Si substituting for Rh at the Σ3 (111)[1-10] symmetric tilt grain boundary in CsCl-type RhAl, one solute atom per 0.61 nm² | RPBE (remark: not checked against measurements; the solute relaxes over 1 Å off that site) | impurity segregation energy at the most favourable site with respect to a substitutional lattice site in bulk RhAl (negative = exothermic) -2.01 eV